HgTe (mercuric telluride) in P63/mmc (P = 0.5 GPa) was studied in DFT-HSE06 (remark: doubtful: it relaxed to a cell whose proportions differ from the given one's by over 8%), where its calculated energy gap equals 0.0 eV. Experimentally, HgTe (zincblende, F-43m) at ambient pressure has a band gap of 0.0 eV (298 K, zero-gap, direct). Te4As3PSe2 in Cm was studied in rVV10, where its calculated energy gap equals 0.2 eV. Within DFT-r2SCAN, the lanthanum zinc silicide LaZnSi in P-6m2 is found to have a mean density of states in a window of roughly ±0.2 eV centred on EF of 0.679 states/eV per atom, a mean carrier speed at the Fermi energy of 3.382 10⁵ m/s, a G_Hill of 61.28 GPa, a Young's modulus (Voigt–Reuss–Hill average) of 146.2 GPa, a second-order elastic constant C11 of 175.3 GPa and a second-order elastic constant C12 of 39.31 GPa. intermetallic Ni2PdSn4 in R-3m was studied in optPBE-vdW, where its atomic volume equals 20 Å³/atom. Within DFT-PBEsol, the cobalt germanide Co3Ge2 in P4/mmm is found to have a magnetic moment of 0.6 Bohr magnetons per atom. Within PET-OMat-S (machine-learned potential), intermetallic Rh7Al in Fm-3m is found to have a bulk elastic modulus of 228 GPa. Rb2PbTe2 in Ibam (+0.75% biaxial strain in the (001) plane) was studied in DFT-r2SCAN, where its electron band mass equals 0.96 m₀. the cadmium mercury zinc sulfide CdHg2Zn2S5 in C2221 was studied in DFT-r2SCAN, where its crystal density equals 5.766 g cm⁻³, its average nearest-neighbor distance ⟨dNN⟩ equals 2.425 Å, its lattice parameter along the a axis equals 5.684 Å, its unit-cell parameter b equals 28.66 Å, its c equals 5.690 Å and its average of the 4 shortest interatomic distances from the Cd site equals 2.542 Å. Within DFT-PBEsol, intermetallic CrFe2Pt in I-4m2 (remark: doubtful) is found to have a second-order elastic constant C33 of 311.4 GPa, a second-order elastic constant C44 of 149.2 GPa, a Poisson's ratio (Voigt–Reuss–Hill average) of 0.246, a longitudinal wave speed cL in a polycrystal of 5.405 km/s, a polycrystalline shear wave velocity of 3.138 km/s and a Debye temperature derived from elastic moduli of 450.1 K. Within DFT-r2SCAN, Sn4ZnSe2Te3 in R3m (cell parameters taken from Sn4CdSe2Te3) is found to have an average nearest-neighbor distance ⟨dNN⟩ of 2.895 Å and an average of the 6 shortest interatomic distances from the Zn site of 2.988 Å. NaC (sodium carbide) in P-6m2 was studied in PET-OMat-S (machine-learned potential), where its formation energy per atom equals 2.3 eV atom⁻¹. As measured, Na2C2 (I41/acd) has a formation enthalpy of 17.2 kJ/mol, or 0.0446 eV/atom. the strontium tantalum hafnium oxide Sr3Ta2HfO9 in P-3m1 was studied in revTPSS, where its atomic volume equals 13 Å³/atom. Within DFT-r2SCAN, Tl3SeO3F3 in R3m (remark: doubtful: two programs disagree under PBEsol) is found to have a calculated energy gap of 2.1 eV. intermetallic Mn2AlZn in P4/mmm was studied in PET-OMat-S (machine-learned potential), where its lowest zone-center optical phonon frequency (negative if imaginary) equals -47.63 cm^-1. Cd4MgSTe4 in R3m was studied in DFT-r2SCAN, where its bulk elastic modulus equals 42 GPa. Within TASK, Al2SeSCl2 in Pm (uniaxial [010] strain of -2.4%) (remark: doubtful) is found to have an electron band mass of 0.48 m₀. Within r2SCAN+D3(BJ), carbon dioxide-III in Cmce (P = 4 GPa) is found to have a harmonic average of the effective mass of holes over crystal directions of 2.138 m₀. Within DFT-r2SCAN, TaP (tantalum phosphide) in Cmcm ((001) in-plane biaxial strain of -2%) is found to have a maximum first-shell P–neighbour separation r_max of 2.737 Å and an out-of-plane strain normal to (001) of 0.595 %. Within r2SCAN+SOC, intermetallic YPd5Al4 in P4/mmm is found to have a formation energy per atom of -0.9 eV atom⁻¹. intermetallic Co3PdMn2 in Amm2 was studied in PBEsol+DMFT, where its calculated energy gap equals 0.0 eV. Within GLLB-SC, Ru2As2TeSe in P-1 (at 2 GPa) is found to have a calculated minimum vertical band gap of 1.221 eV. Within DFT-r2SCAN, CrMoB8 in Pmn21 (at 8 GPa) is found to have an atomic volume of 8 Å³/atom. the barium lithium hafnium selenide BaLi2HfSe4 in I-42m was studied in PET-OMAD-S (machine-learned potential) (remark: without LO-TO splitting), where its highest phonon wavenumber at q = 0 (without LO–TO splitting) equals 293 cm^-1. GeSb4Se7 in P-3m1 was studied in rev-vdW-DF2, where its formation energy per atom equals -0.3 eV atom⁻¹.